Calculated properties

[r²SCAN+rVV10] Ag3Sn2Si3P6 [I-43m]: energy of formation = -0.2 eV/atom
[HSE06 hybrid DFT] Ba2Ti3O8 [C2/m]: calculated least direct gap = 4.36 eV
[r2SCAN meta-GGA] BaHf(BO3)2 [R-3], temperature: 300: lattice thermal conductivity along c at 300 K by the Boltzmann equation in r2SCAN = 1.31 W/(m K)
[r²SCAN+rVV10] PbCuCrS3 [Cmcm]: bulk modulus = 75 GPa
[r2SCAN meta-GGA] Re2OsB6 [P63/mmc]: resistivity at 300 K of a square wire 8 nm wide in r2SCAN = 9.7 μΩ cm
[r2SCAN meta-GGA] ordered K0.5Na2.5PO4 [P21]: energy of formation = -2.4 eV/atom
[r2SCAN meta-GGA] Cr2O4F [C2/c]: volume = 13 Å³/atom
[r2SCAN meta-GGA] ScHfN2 [P63/mmc]: energy of formation = -2.0 eV/atom